Compound & Case & Functional & Remark & Adsorption energy (negative if bound) [eV] \\
\hline
SiMe3(NMe2) adsorbed on amorphous SiO2 with 4.1 Si-CH3 per nm² & molecular adsorption, coverage 0.69 nm⁻² & rev-vdW-DF2//r²SCAN+rVV10 & not checked against measurements; one small patch, and a learned potential made the glass & -0.58 \\